DFT results

According to AK13, ZrTiSnS$_6$ [P3m1, no. 156] (remark: doubtful) has a mean electron effective mass of 0.70 electron masses. At the GLLB-SC level, ScBiO4 [Cmmm] shows a mean electron effective mass of 0.33 electron masses. According to DFT (PBEsol), Li$_3$PO$_4$ [I-42m, no. 121] has a mean electron effective mass of 0.61 electron masses. According to TPSS, HfPtS$_3$Te [P3m1, no. 156] (ε_[0001] = +3%, uniaxial) has a mean electron effective mass of 0.63 electron masses.